First-principles data

formula  space group  theory  remark  top zone-centre optical mode [1/cm]
monoclinic Zr2Co2NiIr  #12  PBEsol  without LO-TO splitting  319